First-principles data

Task: estimate the LDA result for W substituting for Co in B20 CoSi [P213] (1 in 16) (remark: doubtful: it includes the strain energy of another functional's geometry).
Answer: ΔE_sub 2.83 eV

Task: estimate the HSE06 result for the (100) surface plane of tetragonal Pt3Ir [P4/nmm, no. 129] (4.1 Å film).
Answer: calculated band-gap energy 0.00 eV

Q: What does BEEF-vdW give for the (001) surface plane of orthorhombic Sn2Lu [Cmcm, no. 63] (4.3 Å film) (remark: doubtful: it includes the strain energy of another functional's geometry)?
A: The surface energy σ is 0.76 J m-2.

Task: estimate the r²SCAN result for neutral Na on the Cd site in monoclinic CdNa6Ge2 [C2/m, no. 12] (36-atom cell) (remark: doubtful).
Answer: N(E) within ~0.4 eV of E_F 0.262 states/eV per atom

Q: What does r²SCAN give for orthorhombic Ag6Ti2ZrHf3 [Cmm2, no. 35]?
A: The average distance from Ti to its 14 nearest neighbors is 3.092 Å.

Q: What does evGW0@r2SCAN give for Cl substituting for S (site 2 of 3) in Si2S3Se [Cm] (1 in 24)?
A: The calculated widest DOS gap near the Fermi level E_F is 2.783 eV and the calculated energy separation between the highest filled and lowest empty states is 1.780 eV.

Task: estimate the r2SCAN+SOC result for neutral Ta on the Hf site (site 2 of 3) in triclinic Ta2Hf5C7 [P-1, no. 2] (28-atom cell, from the pure elements) (remark: doubtful: it includes the strain energy of another functional's geometry).
Answer: defect formation enthalpy ΔH_f 0.85 eV

Task: estimate the MS1 result for Sn at the In position in rhombohedral InZr2C [R-3m, no. 166] (1 in 7).
Answer: N(E) within ~0.4 eV of E_F 0.294 states/eV per atom